Calculated properties

Task: estimate the MACE-MPA-0 (machine-learned potential) result for CoIrZrHf (F-43m, #216) (remark: not the ground state).
Answer: longitudinal wave velocity of the polycrystalline aggregate 4.178 km s⁻¹, polycrystalline shear wave velocity 1.793 km s⁻¹ and Debye temperature derived from elastic moduli 233.9 K

Task: estimate the MACE-MPA-0 (machine-learned potential) result for La3Pb4 (Immm).
Answer: E_f -0.5 eV per atom
As measured, La3Pb4 (phase not stated) has a formation enthalpy of -448.1 kJ/mol (direct isoperibol calorimetry).

Task: estimate the DFT-PBEsol result for ordered Cs2Rb0.5K0.5As (P-6m2, #187).
Answer: density of states within about 0.2 eV of the Fermi energy 0.327 states/eV per atom

Task: estimate the OFR2 result for Cu2HgSiS4 (I-42m).
Answer: V/N 19 A^3/atom

Q: What does DFT-PBEsol give for AlB3P3As (Cm, #8)?
A: The V/N is 14 A^3/atom.

Task: estimate the DFT-PBEsol result for alumina (Pna2_1, #33).
Answer: calculated bandgap 4.9 eV
In experiments on Al2O3 (phase not stated), the band gap is 9.0 eV (bulk).

Task: estimate the SevenNet-0 (machine-learned potential) result for SnZn2F6 (P-62m).
Answer: V/N 15 A^3/atom

Q: What does DFT-PBEsol give for CuNi2Co2 (R3m, #160)?
A: The density of states within about 0.2 eV of the Fermi energy is 1.081 states/eV per atom, the spin polarization ratio near the Fermi energy is -69.59 % and the maximum atom-resolved spin moment is 1.619 μB.